First-principles data

PBEsol gives A15 AuTa3 (Pm-3n) a VRH Poisson's ratio of 0.346, a longitudinal sound velocity vl (polycrystalline) of 4.260 km/s, a S-wave velocity of the polycrystalline material of 2.068 km/s and a θD from elastic constants of 267.6 K.